Calculated properties

GGA-PBEsol predicts that Al5Co2Ta (I4/mmm, no. 139) has a volume of 13.5 Å³/atom.